Simulation summary

HfZrSn2Se8 (space group P-1, No. 2) | revTPSS | mean density of states in a window of roughly ±0.4 eV centred on EF: 0.271 states/eV per atom